DFT results

r2SCAN meta-GGA predicts that tetragonal InIr2Mo (space group P4/mmm) has a states at the Fermi level of 0.47 per eV per atom.